Computed values

formula, symmetry, system, method, off-diagonal share of the lattice thermal conductivity at 300 K in an MLIP-based BTE calculation [%], "four-phonon scattering fraction for heat-carrying phonons at 300 K (BTE, MLIP) [%]", "mean free path above which phonons carry half of the heat at 300 K (Boltzmann transport, machine-learned potential) [nm]", "a-axis lattice thermal conductivity at 300 K (BTE, machine-learned potential) [W m⁻¹ K⁻¹]", "κ_ph,b (300 K, MLIP + BTE) [W m⁻¹ K⁻¹]", c-axis κ_lat at 300 K from Boltzmann transport with a machine-learned force field [W m⁻¹ K⁻¹]
CaTiVCo2Sb3, P3m1, temperature: 300, "Boltzmann equation in PET-MAD, on a structure that the potential relaxed and DFT didn't", 2.44, 6.7, 39.6, 6.43, 6.43, 3.57
AgScTe2, R3m, temperature: 300, "Boltzmann equation in PET-MAD, on a structure that the potential relaxed and DFT didn't", 5.01, 15.1, 40.9, 2.02, 2.02, 1.20
Ge5Si7As2, P3m1, temperature: 300, "Boltzmann equation in PET-MAD, on a structure that the potential relaxed and DFT didn't", 0.28, 9.8, 276.6, 67.09, 67.09, 5.52
sodium orthoborate (Na3BO3), P2_1/c, temperature: 300, "Boltzmann equation in PET-MAD, on a structure that the potential relaxed and DFT didn't", 37.00, 16.0, 5.3, 2.05, 1.68, 1.91
LiCuO2, C2/m, temperature: 300, "Boltzmann equation in PET-MAD, on a structure that the potential relaxed and DFT didn't", 2.55, 15.8, 12.5, 4.32, 29.68, 4.94
Cs3CdGaSe4, P2_12_12_1, temperature: 300, "Boltzmann equation in PET-MAD, on a structure that the potential relaxed and DFT didn't", 63.19, 16.5, 1.8, 0.16, 0.32, 0.18
CaPd3O6, Cmmm, temperature: 300, "Boltzmann equation in PET-MAD, on a structure that the potential relaxed and DFT didn't", 0.89, 5.0, 109.5, 30.55, 23.02, 33.49
ZnSi2Se, R3m, "temperature: 300, grain: 20", "Boltzmann equation in PET-MAD, on a structure that the potential relaxed and DFT didn't", 1.77, 11.8, 83.0, 21.13, 21.13, 9.95
nickel tellurite (NiTeO3), Pnma, temperature: 300, "Boltzmann equation in PET-OMat, on a structure that the potential relaxed and DFT didn't", 10.18, 6.1, 20.6, 3.39, 3.85, 3.67
Tl2Ba2Bi2Mg11F34, P-1, temperature: 300, "Boltzmann equation in PET-MAD, on a structure that the potential relaxed and DFT didn't", 60.96, 10.8, 4.0, 1.12, 1.15, 1.09
LiAgCdSnTe2Se2, C2, temperature: 300, "Boltzmann equation in PET-MAD, on a structure that the potential relaxed and DFT didn't", 5.16, 24.3, 57.1, 1.40, 1.21, 1.48
PbGa2O4, Ama2, temperature: 300, "Boltzmann equation in PET-MAD, on a structure that the potential relaxed and DFT didn't", 15.99, 17.8, 7.7, 2.22, 1.46, 1.85
Pt2TiO6, C2/m, temperature: 300, "Boltzmann equation in PET-MAD, on a structure that the potential relaxed and DFT didn't", 1.10, 5.4, 104.6, 18.67, 53.32, 14.74
LaAlB2O6, R-3, temperature: 300, "Boltzmann equation in PET-MAD, on a structure that the potential relaxed and DFT didn't", 17.01, 9.4, 3.4, 3.41, 3.41, 2.28
KAl2GeAs, P-3m1, temperature: 300, "Boltzmann equation in PET-MAD, on a structure that the potential relaxed and DFT didn't", 2.25, 11.7, 27.2, 7.22, 7.22, 2.19
CuHgO2, C2/m, "temperature: 300, grain: 50", "Boltzmann equation in PET-OMat, on a structure that the potential relaxed and DFT didn't", 1.16, 12.4, 26.0, 3.23, 16.88, 10.36
MoGaGe2, P4_2/mnm, temperature: 300, "Boltzmann equation in PET-MAD, on a structure that the potential relaxed and DFT didn't", 7.69, 6.0, 23.6, 4.29, 4.29, 3.96
germanium diselenide (GeSe2), I-42d, temperature: 300, "Boltzmann equation in PET-MAD, on a structure that the potential relaxed and DFT didn't", 1.96, 11.7, 31.8, 3.59, 3.59, 4.95
CuPdO2, Pmmm, temperature: 300, "Boltzmann equation in PET-MAD, on a structure that the potential relaxed and DFT didn't", 0.29, 8.0, 70.8, 31.72, 58.35, 34.76
GdYH2S2, P-6m2, temperature: 300, "Boltzmann equation in PET-OMat, on a structure that the potential relaxed and DFT didn't", 0.47, 5.8, 29.0, 12.17, 12.17, 6.81
LiFe4InO8, F-43m, "temperature: 300, grain: 50", "Boltzmann equation in PET-OMat, on a structure that the potential relaxed and DFT didn't", 4.83, 3.5, 81.8, 11.08, 11.08, 11.08
Cd2SbAsP2, P4_1, temperature: 300, "Boltzmann equation in PET-MAD, on a structure that the potential relaxed and DFT didn't", 3.13, 10.4, 121.8, 2.77, 2.77, 2.61
Hg2CdZnS4, I-42m, temperature: 300, "Boltzmann equation in PET-MAD, on a structure that the potential relaxed and DFT didn't", 16.84, 37.0, 5.6, 0.97, 0.97, 0.61
TiSn3O8, C2/m, temperature: 300, "Boltzmann equation in PET-MAD, on a structure that the potential relaxed and DFT didn't", 2.00, 4.0, 58.6, 18.50, 24.54, 18.03